1. SnNb3Se6 [P6322]: DFT-r2SCAN calculated band gap 0.00 eV
2. Sr₁₁Sb₁₀ [I4/mmm]: DFT-HSE06 calculated band gap 0.00 eV
3. TlMnBr₃ [Pnma]: DFT-HSE06 calculated band gap 3.32 eV
4. C12H19NO4 [P21]: DFT-HSE06 calculated band gap 5.43 eV
5. Na₂VO(P₂O₇) [P2₁/c]: DFT-HSE06 calculated band gap 4.04 eV
6. PuBrF [P4/nmm]: DFT-HSE06 calculated band gap 0.55 eV
7. nickel titanium trioxide (NiTiO₃) [P1]: DFT-HSE06 calculated band gap 3.56 eV
8. AmPt₆B₂ [P6/mmm]: DFT-r2SCAN calculated band gap 0.00 eV
9. Cs₃LaTb₂Te₆ [C2/m]: DFT-HSE06 (remark: 4f levels left out) calculated band gap 2.00 eV
10. EuTiSiO₅ [C2/c]: DFT-HSE06 calculated band gap 0.67 eV
11. Be2TeSe [P-4m2]: DFT-HSE06 calculated band gap 2.62 eV
12. LiCeSn2Br8 [P2/m]: DFT-HSE06 calculated band gap 3.39 eV
13. CaAcZn₂ [Fm-3m]: DFT-r2SCAN calculated band gap 0.00 eV
14. Ag₂CuAl [P4mm]: DFT-r2SCAN calculated band gap 0.00 eV
15. Fe₂ZrGe [Fm-3m]: DFT-HSE06 calculated band gap 0.00 eV
16. KCu2CrCl8 [P-1]: DFT-HSE06 calculated band gap 2.74 eV